Computed values

RuCo4Al5 [P4/mmm] / GGA-PBEsol / ρ(300 K): 7.4 micro-ohm cm
InCuZr [P6_3mc] / GGA-PBEsol / volume per atom: 18.5 Å³ per atom